Calculated properties

At the PBEsol level, ordered Mg0.75Cd0.25O (space group Pm-3m, No. 221) (under biaxial strain of +2% in the (110) plane, other dimensions fixed) shows an energy relative to the unstrained structure of 8.894 meV atom⁻¹ and an avg. in-plane stress (+ = tension) of 6.773 GPa.